initially bare tetragonal SrTiO3(001), SrO-ended, after replacing 2.5 O per nm² by 2 Cl each, 1.21 nm² cell
functional: r2SCAN+rVV10
remark: a rebuilt layer, which a real surface needn't reach
avg. Bader partial charge prior to modification, surface Ti binding 1 added Cl: 2.32 e
mean Bader charge of surface Ti bonded to 1 added Cl, after modification: 2.28 e
mean Ti–O back-bond length before modification, for back bonds that stay intact, surface Ti bonded to 1 of the added Cl: 1.957 Å
average length of the unbroken Ti–O back bonds after surface modification, for surface Ti atoms with 1 added Cl attached: 1.910 Å